Simulation summary

Compound  Symmetry  Functional  Result
Hf3TeSe5  P31m  r2SCAN+rVV10  net magnetic moment 0.00 μB per atom
strontium tin sulfide (SrSnS2)  P2_1/c  hybrid DFT (HSE06)  computed band gap 1.85 eV
calcium manganese platinum oxide (Ca4Mn3PtO12)  P2_1/c  r2SCAN+U  formation energy -2.35 eV per atom
sodium ruthenium oxide (NaRuO3)  R-3c  DFT (r2SCAN)  density 5.31 g/cm³; energy above competing phases 40 meV/atom; cohesive energy 4.55 eV/atom
SrZn2As2  P-3m1  DFT-PBE  computed band gap 0.25 eV
B1 Be2 F2 K1 O3  R32  r2SCAN+rVV10  mean linear thermal expansion at 300 K in the full quasi-harmonic approximation by r2SCAN 29.4 10⁻⁶/K; share of the positive part of the expansion at 300 K that modes with a negative Grüneisen parameter cancel, by r2SCAN 1 %
thallium aluminum oxide (TlAlO2)  Fd-3m  DFT (r2SCAN)  density 6.84 g/cm³; energy above competing phases 57 meV/atom; cohesive energy 5.11 eV/atom
lutetium tantalum nitride (LuTaN2)  R3m  DFT (r2SCAN)  density 13.60 g/cm³; cohesive energy 7.07 eV/atom